According to r²SCAN+rVV10, NiAs-type MgSe [P63/mmc, No. 194] has a density of 4.21 g/cm³, an energy above competing phases of 13 meV/atom and a cohesive energy of 3.72 eV/atom. Measurements on MgSe (phase not stated) find a cohesive energy of 662 kJ/mol (heats of formation). Measurements on MgSe (rock salt, Fm-3m) find a density of 4.21 g/cm³.